Computed values

Ru3Pt (P-6m2) by LDA => mean density of states in a window of roughly ±0.2 eV centred on E_F 1.024 states/eV per atom
monoclinic MoTaAs3 (C2/m), +1% [100] uniaxial strain by PW91 => mean density of states in a window of roughly ±0.2 eV centred on E_F 0.441 states/eV per atom